| formula | symmetry | case | functional | remark | result |
|---|---|---|---|---|---|
| iridium (Ir) | #225 | self-supporting film (orientation (111), thickness 1.78 nm), 8 atomic planes, ordered array of 7.8 F adatoms per nm² on the upper surface, at 300 K, current flow in the [10-1] direction | PBEsol + non-self-consistent spin-orbit coupling on rescaled r2SCAN geometries | not checked against measurements | ballistic conductance per width 30.5 G₀/nm; ballistic conductance per cross-sectional area 1.33 ×10¹⁵ S/m²; ratio to the bulk's ballistic conductance per area 0.687; ratio to the bulk's conductivity (at the same constant relaxation time) 0.478; ratio to the clean film's ballistic conductance (along the same crystal direction) 0.808 |
| amorphous InGaZnO4 of low density (5.53 g/cm³) | - | O atom (neighbours Zn at 1.92 Å (which has 5 O), In at 2.02 Å (5 O), In at 2.06 Å (4 O); 2.77 Å from the defect) at an O vacancy holding two H (charge 0; as two H on metals; the missing O was bonded to 1 In, 1 Ga and 1 Zn; nearest metals Zn at 2.6 Å, In at 2.6 Å, Ga at 2.7 Å, Zn at 2.9 Å and Zn at 3.2 Å) | LAK ΔSCF on r2SCAN geometries | not checked against measurements; a learned potential made the glass | core-level O 1s binding-energy shift (relative to its element's mean in the defect-free film) -0.94 eV |
| TaF2⁻ + OH dissociation channel of gas-phase TaF2(OH)⁻ | - | - | ωB97M-V//ωB97X-D3(BJ) | not checked against measurements; a ground state's spin is unsure | dissociation energy at 0 K 4.60 eV |
| an isolated pair of neutral Rb and Sn atoms | - | lowest electronic state found, relative to the separate atoms | scalar-relativistic ωB97M-V | not checked against measurements | interaction energy (0.7 Å apart) 939.1 eV; interaction energy (0.8 Å apart) 571.0 eV; interaction energy (0.9 Å apart) 353.5 eV; interaction energy (1 Å apart) 227.2 eV; interaction energy (1.1 Å apart) 151.3 eV; interaction energy (1.2 Å apart) 103.3 eV |
| amorphous In-Ga-Zn-O (In:Ga:Zn = 3:2:1) | - | In atom (bonded to 5 O; 2.71 Å from the defect) at interstitial H (charge +1; as a hydroxyl; nearest metals In at 2.5 Å, In at 2.7 Å, In at 2.7 Å, In at 2.9 Å and Ga at 2.9 Å) | r²SCAN | such values missed their lab check, which had only other elements; a learned potential made the glass | quadrupole coupling C_Q of ¹¹⁵In 200 MHz; field-gradient asymmetry η 0.07 |
| α-quartz SiO2 | P3221 | C on O's site next to Ga on Si's site, charge 0, spin 1/2, about C1 symmetry, nucleus: Si with 4 O at 1.61 to 1.64 Å, 2.91 Å from the atom with the most spin | PBEsol on HSE06 geometries | the isotropic part lacks core polarization | isotropic ²⁹Si hyperfine coupling a -18.5 MHz; axial ²⁹Si hyperfine coupling b (A∥ = a + 2b) -2.56 MHz |
| surface reaction Al(N(CH3)2)2(ads) + RuCl4(ads) → Al(N(CH3)2)2Cl(ads) + RuCl3(ads) on Al-terminated RuAl(100) | - | - | harmonic transition-state theory on r2SCAN+rVV10//rev-vdW-DF2 | the same calculation in rev-vdW-DF2 missed its lab check on barriers; a bond is so stretched that an adsorbate may be little more than its pieces; close to its periodic image, so may depend on the cell's size | log10 of the backward rate constant in s⁻¹ (300 °C, per site at unit coverages) 4.5 |
| single hydrogen atom at an oxygen vacancy site in amorphous In-Ga-Zn oxide, cation ratio In:Ga:Zn = 1:3:6 | - | H bound to a pair of Zn atoms at distances of 1.65 and 1.68 Å, q = +1, no O closer to H than the one at 2.76 Å | r²SCAN | a learned potential made the glass; this method's wavenumbers just missed their lab check | highest harmonic wavenumber of H 1718 cm-1; Bader charge of H -0.44 e |
| a Si dangling bond (backed by two N and one O) near the interface of Si4O5N2 on Si(001) | - | 1.9 Å into the amorphous Si4O5N2 from interface 1, total charge 0, reaction: Si-H + HF → Si-F + H2 | r2SCAN + transition-state theory with a kT/h prefactor | one path at one site in one model; not checked against measurements | log10 of the zero-point-corrected forward rate per second (at 125 °C) -6.1; log10 of the zero-point-corrected forward rate per second (at 400 °C) 1.9; log10 of the zero-point-corrected reverse rate per second (at 125 °C) -22.3; log10 of the zero-point-corrected reverse rate per second (at 400 °C) -7.7 |
| borosilicate glass Si-O scission by OH⁻ (aqueous, cluster model Si(OH)3-OB(OH)2) | - | 3 additional explicit water molecules, 1 M etchant, associative mechanism | ωB97M-V/SMD//B3LYP-D4 | this method missed its lab check | electronic energy of the reactant complex relative to the separated reactants -103.3 kJ/mol; electronic energy of the first transition state relative to the separated reactants (Si-O forms and H transfer) -42.9 kJ/mol; electronic energy of the intermediate relative to the separated reactants (adduct) -88.7 kJ/mol; electronic energy of the second transition state relative to the separated reactants (Si-O breaks) -68.1 kJ/mol; electronic energy of the product complex relative to the separated reactants -96.7 kJ/mol |
| reaction 11/2 AlH3(N(CH3)3)(g) + TaCl5(g) → Al3Ta(s) + 5/2 AlHCl2(g) + 11/2 N(CH3)3(g) + 7 H2(g) | - | - | ωB97M(2) with measured sublimation enthalpies and rev-vdW-DF2's formation energy of the solid | the same calculation in ωB97M-V missed its lab check | reaction enthalpy at 298 K -1.08 eV |
| gas-phase ion-pair formation e⁻ + AuMe → Au⁻ + CH3⁺ + e⁻ | - | - | r2SCAN-D4//ωB97X-D3(BJ) | not checked against measurements | thermochemical threshold energy at 0 K 10.59 eV |
| gaseous SiCl2(SH) | - | name: dichloro(sulfanyl)silicon | r2SCAN-D4//ωB97X-D3(BJ) | not checked against measurements | vertical ionization energy 8.61 eV; adiabatic ionization energy 7.49 eV; vertical electron affinity 1.49 eV; adiabatic electron affinity 2.45 eV; anion vertical detachment energy 3.32 eV |
| pristine Ru(0001) | - | dicarbonyl(methylcyclopentadienyl)(nitrosyl)molybdenum adsorbed, supercell area of 1.01 nm² | transition-state theory on rev-vdW-DF2//r2SCAN+rVV10 | this method missed its lab check on desorption | Arrhenius activation energy of molecular desorption (250 °C) 4.27 eV; log10 of the rate constant of molecular desorption in s⁻¹ (150 °C) -29.6; log10 of the rate constant of molecular desorption in s⁻¹ (250 °C) -19.8; log10 of the rate constant of molecular desorption in s⁻¹ (350 °C) -13.3; log10 of the rate constant of molecular desorption in s⁻¹ (450 °C) -8.5 |
| first intermediate in the aqueous cleavage of the Si-O bond of Si(OH)2-O in the ring Si(OH)2O(Si(OH)2O) (a cluster model of strained SiO2) by H3PO4 | - | 3 further explicit waters, etchant at 1 mol/L, associative path; at this point: adduct | B3LYP-D4/C-PCM | - | Si-O distance (bond to the leaving group) 1.718 Å |
| reaction H2O* + O* → 2 OH* on Si-terminated tetragonal WSi2(112) | - | - | optB88-vdW//rev-vdW-DF2 | the same calculation in rev-vdW-DF2 missed its lab check; the surface itself rearranges; a lower minimum lies just before the saddle; the top lies below the separated reactants or products | activation barrier from the separately adsorbed reactants -0.31 eV |